Simulation summary

ordered Y2NBr0.5Cl2.5 (space group No. 8); PET-OMAD-S (machine-learned potential); volume per atom 22.5 Å3/atom
AuIrS2 (space group No. 166); r2SCAN; harmonic mean of the directional hole effective masses 0.597 m0